According to PET-OMat-S (machine-learned potential), the point defect Mn(Ti) in delta-titanium hydride [Fm-3m, #225] (site fraction 1/8) has an energy of substitution of 1.51 eV.

According to PBE, the (100) surface of LaAgOS [P4/nmm] (8.2 Å film) has a calculated direct gap Eg,dir of 1.372 eV.

At the LDA level, a (11-20) slab of hexagonal MnTe (manganese telluride) [P63/mmc, #194] (8.1 Å thick) (remark: doubtful) shows a surface formation energy of 1.01 J m-2.

At the LDA level, the (100) surface of TaNbO5 [Pmn21] (5.7 Å film) shows an avg. NN distance rNN of 1.869 Å, a film thickness (nucleus to nucleus) of 5.167 Å and a shortest interatomic contact of 1.818 Å.

According to rSCAN, a (010)-oriented monoclinic ordered GaP0.25As0.25Sb0.5 surface [Cm, #8] (6.2 Å thick) has an ionisation energy of 5.15 eV.

According to rVV10, Pb4SO3 [Pm] has an electron effective mass m* of 0.79 mₑ.

At the PBEsol level, a two-dimensional structure of ordered Ta0.75Nb0.25S2 shows an a of 6.600 Å and a z_max − z_min of the atomic positions of 3.134 Å.

According to PBE, rhombohedral MnNiTi2O6 [R3, #146] has an a of 5.096 Å and a c-axis length of 14.08 Å.